| formula | symmetry | theory | result |
|---|---|---|---|
| Ba₃PdIn intermetallic | C2/m | r²SCAN | partial DOS of Ba 5d states at E_F per eV and Ba atom 0.53; partial DOS of Pd 4d states at E_F per eV and Pd atom 0.057; partial DOS of In 5s states at E_F per eV and In atom 0.029; partial DOS of In 5p states at E_F per eV and In atom 0.78 |
| AgUF6 | P42/mcm | r²SCAN+U | energy above the convex hull 0.0 meV/atom; D_calc 5.98 g/cc |
| Ca₆RuGa₂ intermetallic | P-62m | r²SCAN | partial DOS of Ca 3d states at E_F per eV and Ca atom 0.30; partial DOS of Ru 4d states at E_F per eV and Ru atom 0.27; partial DOS of Ga 4s states at E_F per eV and Ga atom 0.030; partial DOS of Ga 4p states at E_F per eV and Ga atom 1.13 |
| silver copper selenide (Ag₆CuSe₄) | I-42m | r²SCAN | Im ε_inter at ħω = 3 eV 6.9; Im ε_inter at ħω = 5 eV 7.0 |